Q: What does the DFT code (rVV10) give for ATO-type GaPO4 with Ge and a proton?
A: The magnitude of the NH3 adsorption energy is 130 kJ/mol, the magnitude of the H2O adsorption energy is 83.8 kJ/mol, the density is 2.92 g/cm^3 and the PLD is 4.0 Å.

Q: What does PBE-D3 give for Cd-substituted CHA-type AlPO4 in the H-form?
A: The magnitude of the NH3 adsorption energy is 140 kJ/mol, the magnitude of the H2O adsorption energy is 77.6 kJ/mol, the magnitude of the PH3 adsorption energy is 85.6 kJ/mol and the PLD is 3.0 Å.

Task: estimate the r2SCAN-D4 result for ATO-type AlAsO4 with Cd and a proton.
Answer: magnitude of the NH3 adsorption energy 104 kJ/mol, magnitude of the H2O adsorption energy 81.3 kJ/mol and magnitude of the PH3 adsorption energy 70.4 kJ/mol